{"compound": "Al diffusion along the (11-21)[1-100] symmetric tilt grain boundary in hcp Ru", "method": "RPBE", "remark": "the same calculation in r2SCAN missed its lab check", "Em of the Al–vacancy complex on Ru sites, ∥ [1-100] [eV]": 1.29, "Em of the Al–vacancy complex on Ru sites, ∥ [11-2-6] [eV]": 1.29}